* barium zirconate (BaZrO₃) in No. 221, cubic perovskite, uniaxial tensile stress along [100], all other stress components zero: r2SCAN meta-GGA (remark: past the first instability in r2SCAN) distance between the Zr-O neighbours that the load stretches most (at 20% tensile strain) 2.523 Å, distance between the Zr-O neighbours that the load stretches most (at 22.5% tensile strain) 2.576 Å, distance between the Zr-O neighbours that the load stretches most (at 25% tensile strain) 2.628 Å, distance between the Zr-O neighbours that the load stretches most (at 27.5% tensile strain) 2.681 Å